tin lead silicide Sn2Pb7Si (space group R3m)
functional: MACE-MPA-0 (machine-learned potential)
average volume per atom: 38.4 A^3/atom

TiSiN (space group I41md), +0.8% isotropic strain within the (001) plane
functional: MACE-MPA-0 (machine-learned potential)
average volume per atom: 11.4 A^3/atom